Simulation summary

## unsupported 6-cation-layer (100) slab cleaved from ferroelectric o-ZrO2 (Pca21), polar axis c, 1×2 cell, bare, doped with 1 Ce for Zr per 51 Å² cell, dopants in the outermost cation layer
LDA on r2SCAN+rVV10 geometries results
remark: not checked against measurements
solution energy per Ce, taking up fluorite CeO2 and giving off monoclinic ZrO2: -0.392 eV per Ce
doping-induced change in the vacuum level difference (dopant-side surface minus opposite surface): -0.20 eV